First-principles data

[ωB97M-V//ωB97X-D3(BJ)] gaseous ZrI, name: zirconium monoiodide (remark: not checked against measurements; probably a little low, as the bonds to iodine come out too short): vertical photodetachment energy of the anion = 1.25 eV